Within SevenNet-0 (machine-learned potential), InAl3P2Sb2 in R3m, no. 160 is found to have a ΔEf of -0.3 eV atom⁻¹.
Within SevenNet-0 (machine-learned potential), CuNi6Al in P4/mmm is found to have a ΔEf of -0.2 eV atom⁻¹.
Within RPBE, Ta2N (tantalum nitride) in P63/mmc, no. 194 (remark: doubtful: it includes the strain energy of another functional's geometry) is found to have a ΔEf of -0.7 eV atom⁻¹. In experiments on Ta2N (phase not stated), the formation enthalpy is -65 kcal/mol (298 K).
Within DFT-LDA, NaAg2AsS4 in I-42m, no. 121 is found to have a ΔEf of -0.4 eV atom⁻¹.
ordered W0.5Mo0.5Se3 in Cmmm, no. 65 was studied in AM05 (remark: doubtful: it includes the strain energy of another functional's geometry), where its ΔEf equals 0.2 eV atom⁻¹.
Within PET-OMat-S (machine-learned potential), AgCu4NiSn2 intermetallic in R3m, no. 160 is found to have a ΔEf of 0.0 eV atom⁻¹.
Within PET-OMat-S (machine-learned potential), Fe2CoNiB2 (iron cobalt nickel boride) in Pma2, no. 28 is found to have a ΔEf of -0.3 eV atom⁻¹.
Within TPSS, RbGeI3 in Pm-3m, no. 221 is found to have a ΔEf of -0.9 eV atom⁻¹.
Within AM05, ZnLa2O4 in I4/mmm (remark: doubtful: it includes the strain energy of another functional's geometry) is found to have a ΔEf of -2.8 eV atom⁻¹.
Pb3Ag3AsP2 in P-6 was studied in PET-OMAD-S (machine-learned potential), where its ΔEf equals 0.1 eV atom⁻¹.
Within MACE-MPA-0 (machine-learned potential), Sc3BiO6 (scandium bismuth oxide) in R3, no. 146 is found to have a ΔEf of -3.1 eV atom⁻¹.
TaSSe in P-6m2 was studied in PBE+D3(BJ), where its ΔEf equals -1.0 eV atom⁻¹.
Mn3Co2IrGe6 in Cmmm was studied in optB88-vdW (remark: doubtful: it includes the strain energy of another functional's geometry), where its ΔEf equals 0.0 eV atom⁻¹.
Within GGA-PBEsol, TiTaNbCo9 intermetallic in P4mm, no. 99 is found to have a ΔEf of -0.3 eV atom⁻¹.
Ga2Al2N3As in Pm, no. 6 was studied in rSCAN (remark: doubtful: it includes the strain energy of another functional's geometry), where its ΔEf equals -0.7 eV atom⁻¹.
Within GGA-PBEsol, Ta5W3C8 in R-3m is found to have a ΔEf of -0.4 eV atom⁻¹.
Within PBEsol+D3(BJ), In2GaAlSbAs3 in Cm, no. 8 (remark: doubtful: it includes the strain energy of another functional's geometry) is found to have a ΔEf of -0.1 eV atom⁻¹.
Within PET-OMat-S+D3(BJ) (machine-learned potential), Sc3GaN4 in C2/m is found to have a ΔEf of -1.6 eV atom⁻¹.
ordered In0.5Ga0.5N in Cm, no. 8 was studied in DFT-LDA, where its ΔEf equals -0.6 eV atom⁻¹.
In5GaAs6 (indium gallium arsenide) in P31m, no. 157 was studied in r2SCAN meta-GGA, where its ΔEf equals -0.4 eV atom⁻¹.
Within GGA-PBEsol, LaYAl2O6 (lanthanum yttrium aluminum oxide) in R32, no. 155 (remark: doubtful: it includes the strain energy of another functional's geometry) is found to have a ΔEf of -3.4 eV atom⁻¹.
BiNbSe2Te2 in P-6m2, no. 187 was studied in PBE+D3(BJ), where its ΔEf equals -0.3 eV atom⁻¹.
YCu4Al8 in I4/mmm was studied in r2SCAN meta-GGA, where its ΔEf equals -0.3 eV atom⁻¹.
NiPtTe2 (nickel platinum telluride) in P-3m1, no. 164 was studied in r2SCAN meta-GGA (remark: doubtful: it includes the strain energy of another functional's geometry), where its ΔEf equals -0.2 eV atom⁻¹.
Y2Mn2AlSb (yttrium manganese aluminum antimonide) in Amm2, no. 38 was studied in GGA-PBE (remark: doubtful: it includes the strain energy of another functional's geometry), where its ΔEf equals -0.3 eV atom⁻¹.
ordered Ge0.5Si0.5C in P3m1, no. 156 (P3m1 order with 12% unlike pairs) was studied in GGA-PBEsol, where its ΔEf equals 0.1 eV atom⁻¹.
Within GGA-PBEsol, Mn2Ni4InGa intermetallic in R-3m, no. 166 is found to have a ΔEf of -0.2 eV atom⁻¹.
Within GGA-PBEsol, ordered Zn0.5Hg0.5Te in P3m1, no. 156 is found to have a ΔEf of -0.2 eV atom⁻¹.
Within SevenNet-0 (machine-learned potential), TiIrAl2 intermetallic in I4/mmm, no. 139 (remark: doubtful) is found to have a ΔEf of -0.7 eV atom⁻¹.
CuBr2 (copper bromide) in P21/c, no. 14 was studied in DFT-LDA (remark: doubtful: it includes the strain energy of another functional's geometry), where its ΔEf equals -0.5 eV atom⁻¹. Experiment gives CuBr2 (C2/m) a formation enthalpy of -34 kcal/mol (298 K).
B2AsSb in R3m, no. 160 was studied in GGA-PBE (remark: doubtful: it includes the strain energy of another functional's geometry), where its ΔEf equals 0.2 eV atom⁻¹.
Pb2NbZrO6 (lead niobium zirconium oxide) in P4/mmm, no. 123 was studied in GGA-PBEsol, where its ΔEf equals -2.3 eV atom⁻¹.